When Ta4V6GaSi (tantalum vanadium gallium silicide) (space group P-3m1) is calculated with PET-OMat-S (machine-learned potential), the G_VRH is 70.36 GPa, the Young's modulus (Voigt–Reuss–Hill average) is 187.1 GPa, the second-order elastic constant C11 is 254.8 GPa, the second-order elastic constant C12 is 134.5 GPa, the second-order elastic constant C13 is 141.4 GPa and the second-order elastic constant C33 is 311.8 GPa. When IrPt4Ni3Si4 (space group Pm) is calculated with vdW-DF-C09, the density of electronic states g(E) within roughly 0.4 eV on either side of the Fermi level is 0.256 states/eV per atom. When BaSn intermetallic (space group P63/mmc) is calculated with mBEEF (remark: doubtful), the density of electronic states g(E) within roughly 0.2 eV on either side of the Fermi level is 0.936 states/eV per atom and the mean Fermi velocity ⟨v_F⟩ is 4.354 10⁵ m/s. When La2FeCoO6 (space group R-3) (-1.5% uniaxial strain along [0001]) is calculated with r2SCAN, the largest single-site spin moment (m_max) is 3.929 μ_B, the strain energy is 2.174 meV atom⁻¹ and the σ (uniaxial, tension positive) is -3.881 GPa.